| crystal | case | functional | remark | work function of the unfunctionalized surface [eV] |
|---|---|---|---|---|
| pristine Ir(111) | ordered monolayer of the carboxylic acid C9H18O2 (R-COOH → RCOO* + ½ H2, R = octyl), 1-molecule cell, 5.24 molecules/nm² | rev-vdW-DF2 | not checked against measurements | 5.79 |